First-principles data

## film of TiSi(210) on TaON(100)
r2SCAN+rVV10 results
shortest distance across: 1.90 Å
interface dipole: -0.602 eV

## film of NdZn(110) on B(01-12)
r2SCAN+rVV10 results
remark: this method failed a lab check: work of separation
work of separation: 3.11 J/m²

## WSe2(0001)/CsAgO(101) interface
r2SCAN+rVV10 with HSE06 band edges results
valence offset (film less substrate): -0.478 eV
conduction offset (film less substrate): -1.80 eV

## film of TbMg(110) on La4Ti3O12(10-14), lattice match 4
r2SCAN+rVV10 with HSE06 band edges results
remark: this method failed a lab check: a barrier's change between two metals on one substrate; 4f levels left out
electron barrier: 0.396 eV
hole barrier: 4.10 eV

## Im-3m Na(110) on I41/amd Mo2N(101), fit 3
r2SCAN+rVV10 results
work of separation: 1.37 J/m²
shortest distance across: 2.31 Å
contact potential: -1.01 eV

## SrFI/BiOBr heterobilayer
r2SCAN+rVV10 with HSE06 band edges results
electron barrier from the lower sheet into the upper: 3.07 eV

## film of ScPt(110) on CuAlS2(101)
r2SCAN+rVV10 results
remark: this method failed a lab check: work of separation
work of separation: 1.44 J/m²

## amorphous SiO2/HfO2 with a mixed-oxide dipole layer (75% Sr, 25% Y)
r2SCAN results
remark: a learned potential made the glass
added thickness: 2.50 Å
energy per cation from its crystalline oxide: -0.836 eV

## NaYS2(10-14)/BaHfN2(001) interface
r2SCAN+rVV10 with HSE06 band edges results
valence offset (film less substrate): -0.412 eV
conduction offset (film less substrate): 0.627 eV

## Sc5In2Si (I4/mcm)
r2SCAN results
mass that the first step takes up as Al: 14.9 %

## P-3m1 SnSe2(0001) on Fd-3m Si(110), fit 4
r2SCAN+rVV10 with HSE06 band edges results
valence offset (film less substrate): -0.327 eV
conduction offset (film less substrate): -0.174 eV

## Ia-3 AgSbF6(100) on Fm-3m SrS(100)
r2SCAN+rVV10 results
work of separation: 0.861 J/m²
shortest distance across: 2.33 Å
interface dipole: 0.676 eV

## film of K2S(111) on CdTe(110)
r2SCAN+rVV10 results
work of separation: 0.166 J/m²
shortest distance across: 3.40 Å
interface dipole: -0.818 eV

## film of Au(111) on Cu2ZnSiS4(110)
r2SCAN+rVV10 results
shortest distance across: 2.52 Å
interface dipole: 0.463 eV

## film of Ru7B3(11-20) on LiC(101)
r2SCAN+rVV10 results
shortest distance across: 1.95 Å
interface dipole: 1.91 eV

## Sr2TiO4(110)/Ba2ZnSb2(010) interface
r2SCAN+rVV10 with HSE06 band edges results
valence offset (film less substrate): -3.32 eV
conduction offset (film less substrate): -0.396 eV

## film of CoPt(001) on TbMg(100)
r2SCAN+rVV10 results
work of separation: 4.44 J/m²
shortest distance across: 2.84 Å
contact potential: 2.33 eV

## InSb(110)/SnTe(100) interface, lattice match 2
r2SCAN+rVV10 with HSE06 band edges results
valence offset (film less substrate): -0.261 eV
conduction offset (film less substrate): -0.426 eV

## film of TiAl3(001) on ZnSe(110)
r2SCAN+rVV10 results
remark: this method failed a lab check: work of separation
work of separation: 1.55 J/m²

## film of Li(110) on W5Si3(101), lattice match 4
r2SCAN+rVV10 results
work of separation: 2.33 J/m²
shortest distance across: 2.47 Å
contact potential: -1.40 eV

## GeSb2Te4(0001)/Ba2TiO4(001) interface
r2SCAN+rVV10 with HSE06 band edges results
valence offset (film less substrate): 1.41 eV
conduction offset (film less substrate): -4.12 eV

## R-3c Ba3W2O9(11-20) on P212121 BaSiO3(001)
r2SCAN+rVV10 results
work of separation: 1.03 J/m²
shortest distance across: 2.64 Å
interface dipole: -1.12 eV

## tetragonal MnAl3 (I4/mmm)
r2SCAN results
shear modulus: 73 GPa
Young's modulus: 168 GPa

## Au(110) contact to 1L-SnSe
r2SCAN+rVV10 results
unrelaxed work of separation: 1.08 J/m²
spacing: 2.54 Å
work function of the contact: 4.97 eV
change of vacuum level on adding the sheet: -0.780 eV

## film of α-W(110) on Pt2Si(101)
r2SCAN+rVV10 results
work of separation: 3.85 J/m²
shortest distance across: 2.56 Å
contact potential: -0.0655 eV

## film of Au(100) on Ge(100)
r2SCAN+rVV10 results
shortest distance across: 2.52 Å
interface dipole: 0.531 eV

## film of Cu3Al(001) on FeNi(101)
r2SCAN+rVV10 results
work of separation: 3.87 J/m²
shortest distance across: 2.40 Å
contact potential: -0.370 eV

## Ge(110)/Ba3As14(010) interface
r2SCAN+rVV10 with HSE06 band edges results
valence offset (film less substrate): 1.49 eV
conduction offset (film less substrate): 0.404 eV

## Pnma Ca2Sn(100) on C2/c ZnSiO3(100)
r2SCAN+rVV10 results
work of separation: 2.64 J/m²
shortest distance across: 2.28 Å
interface dipole: -0.591 eV

## SnSe(010) (Cmcm)/XeF2(101) interface
r2SCAN+rVV10 with HSE06 band edges results
valence offset (film less substrate): 1.40 eV
conduction offset (film less substrate): -1.99 eV

## Imma Ca3GeO(110) on P-3m1 La2O3(0001)
r2SCAN+rVV10 with HSE06 band edges results
valence offset (film less substrate): 4.33 eV
conduction offset (film less substrate): -0.336 eV

## film of BaMg2Sb2(0001) on Sm2O2Te(102)
r2SCAN+rVV10 results
work of separation: 0.912 J/m²
shortest distance across: 2.01 Å
interface dipole: 1.09 eV